Simulation summary

pristine Co(0001), surface Co atom (bonded to 9 Co, and to O of the adsorbate; 0.1 Å above the adsorbate-free surface's top heavy atom; one of 2 alike) beside the adsorbed product of the step OMe* → O* + CH3* (earlier: OMe is adsorbed alone), coverage 1.19 × 10¹⁴ cm⁻²
functional: r2SCAN+rVV10
remark: the product may have lower forms
shortest bond length Co-Co: 2.43 Å
longest bond length Co-Co: 2.56 Å
bond length Co-O (to the adsorbate): 1.84 Å